Computed values

compound; space group; functional; arithmetic mean of the Voigt and Reuss shear moduli [GPa]; Young's modulus (Voigt–Reuss–Hill average) [GPa]; Poisson's ratio from the Hill-averaged bulk and shear moduli; longitudinal sound speed in the polycrystalline material [km s⁻¹]; transverse sound velocity v_t of the polycrystalline aggregate [km s⁻¹]; Debye temperature from elastic constants [K]
IrNiSi2; Pmc21; PET-OMat-S (machine-learned potential); 82.32; 215.2; 0.307; 5.559; 2.932; 411.8